Simulation summary

When VCoGe [Pnma] (+2% biaxial strain in the (100) plane, other dimensions held) is calculated with PBEsol, the calculated energy band gap is 0.0 eV.

We ran HSE06 on Al3 Ga3 N4 P2 [P3m1] ([11-20] axis strained uniaxially by -4.5%) and found that its calculated energy band gap is 0.0 eV.

When C3 Lu1 Y3 [Cc] is calculated with RS-DDH+SOC, the calculated energy band gap is 0.9 eV.

When LaNi2O4 [I41/a] is calculated with HSE06, the calculated energy band gap is 0.0 eV.

When O4 Pb1 Pt1 [I4_1md] (cell parameters taken from SnPtO4) is calculated with LDA, the calculated energy band gap is 0.6 eV.

When Lu4 S2 Si1 Sn1 [I-4m2] (cell parameters taken from Y4SnSiS2) is calculated with r2SCAN, the calculated energy band gap is 0.0 eV.

When C12H12N2Te2 [P-1] (at 1.5 GPa) is calculated with HSE06+D3, the calculated energy band gap is 2.1 eV.

When Mg3BN3 [P4/mmm] (+1% uniaxial strain along [001]) is calculated with GW (G0W0@HSE06), the calculated energy band gap is 2.1 eV.

We ran GW (G0W0@HSE06) on Pt1 S8 Ti3 [R-3m] (+1.5% (0001) biaxial strain) and found that its calculated energy band gap is 1.2 eV.

When Mo1 Pd1 [Pmma] (+4.5% (100) biaxial strain) is calculated with HSE06, the calculated energy band gap is 0.0 eV.

When As1 P3 Sb4 Sc8 [I4/mmm] is calculated with PBEsol, the calculated energy band gap is 0.0 eV.

When Mo4Cr3WMn4Si4 [P-43m] is calculated with PBEsol, the calculated energy band gap is 0.0 eV.

When Ba1 Rh3 Zn2 [P6/mmm] is calculated with r2SCAN, the calculated energy band gap is 0.0 eV.

When Al2 Fe1 Ir2 Mn1 Ti2 [P-4m2] (cell parameters taken from Hf2MnFeIr2Al2) is calculated with PBEsol+DMFT, the calculated energy band gap is 0.0 eV.

When VPO5 [P42/mbc] (+1% uniaxial strain along [001]) is calculated with GW (G0W0@r2SCAN), the calculated energy band gap is 4.0 eV.

When CsCl-type barium selenide is calculated with WC, the calculated energy band gap is 1.0 eV. Measurements on BaSe (phase not stated) find a band gap of 3.42 eV (2 K, indirect, X-Γ).

We ran GW (G0W0@PBE) on Tl2SnCl6 [Fm-3m] and found that its calculated energy band gap is 4.2 eV.

We ran HSE06 on lead carbonate [Pmmn] (cell parameters taken from BaCO3) and found that its calculated energy band gap is 4.8 eV. Experiment gives unstrained PbCO3 (Pnma) a band gap of 4.4 eV.

We ran r2SCAN-L on FeBiO4 [I41/a] and found that its calculated energy band gap is 0.0 eV.

When Co1 Fe10 Pd1 [C2/m] ([010] axis strained uniaxially by -1%) is calculated with HSE06, the calculated energy band gap is 0.0 eV.

When Cr2 Ni1 O6 Sn1 [R3] is calculated with HSE06, the calculated energy band gap is 4.2 eV.

When Ce3 La3 Mg1 Sn1 [P-4m2] (+3% (110) biaxial strain) is calculated with optB86b-vdW+SOC, the calculated energy band gap is 0.0 eV.

We ran HSE06 on Al2 O7 Si2 [P2_1/c] and found that its calculated energy band gap is 7.1 eV.

When Nb1 Rh6 Ti1 Tl4 [Cmmm] is calculated with HISS+SOC, the calculated energy band gap is 0.0 eV.